With evGW0@r2SCAN, we obtain for orthorhombic IrPTe (Pca21) a computed smallest direct gap of 1.937 eV.
With PBEsol, we obtain for tetragonal In3Al2Sb5 (I-4m2) a computed smallest direct gap of 0.266 eV.
Calculations on a tetragonal Nb5Cr4Al(101) slab (P4/mmm) (slab thickness = 12.2 Å) with HSE06 yield a computed band gap of 0.00 eV.
Calculations on CoNi2Zn (I4/mmm) with PBEsol+DMFT yield a largest lasting moment of a d shell in the paramagnet of 1.149 μB and a largest instantaneous moment of a d shell of 1.645 μB.
With r2SCAN, we obtain for Cd replacing Au (Cd_Au) (site 3 of 3) in orthorhombic MgPd2Au5 (Pbam) (1 out of 20) a lattice constant a of 5.731 Å, a lattice constant b of 11.46 Å, a lattice constant c of 4.079 Å, a mean distance from the doped site to its 12 nearest neighbours of 2.882 Å and a change in volume per atom of 0.419 %.
With r2SCAN+D3(BJ)-ATM, we obtain for a neutral vacant N site (Va_N) (next to 4 In and 2 Sc) in tetragonal Sc2InN3 (P4/mmm) (supercell size: 48 atoms, reference: pure elements) a formation energy of 2.13 eV.
Calculations on a tetragonal BaAl2S4(100) slab (I422) (slab thickness = 11.5 Å) with HSEsol+SOC yield an electron affinity of 2.47 eV.
Calculations on Cr replacing Si (Cr_Si) in hexagonal SiO2 (P6322) (1 out of 12) with HSE06 yield a substitution energy of 3.92 eV.
Calculations on rhombohedral ZnCdSn2O6 (R3) with PBEsol yield a volume of 11.9 Å³ per atom.
Calculations on a neutral Sr vacancy in SrIn5 (F-43m) (24-atom cell) with LDA (remark: doubtful) yield a density of states within about 0.4 eV of the Fermi level of 0.498 states/eV per atom.
Calculations on a tetragonal Sn2GeSi(110) slab (I-42d) (slab thickness 8.6 Å, H-passivated) with HISS yield an ionization potential of 5.03 eV.
With HISS+SOC, we obtain for a (100) surface slab of CaPtAl (~7 Å thick, outermost Al replaced by Si) a computed band gap of 0.00 eV.
Calculations on the (100) surface of NpNi2Ge2 (I4/mmm) (6.0 Å film) with rVV10 (remark: not the ground state) yield a surface energy of 1.56 J/m².
Calculations on HfZrCN (P4mm) with vdW-DF3-opt1 yield a density of states within about 0.4 eV of the Fermi level of 0.243 states/eV per atom.
Calculations on Al substituting for Pb (3-fold site) in Pb3O4 (P42/mbc) (1 in 12) with r2SCAN yield a substitution energy of -3.02 eV.
With r2SCAN+rVV10+SOC, we obtain for Sn replacing Al (Sn_Al) (site 3 of 4) in trigonal ScHf3Al8 (P3m1) (1 out of 24) a density of states within about 0.4 eV of the Fermi level of 0.362 states/eV per atom.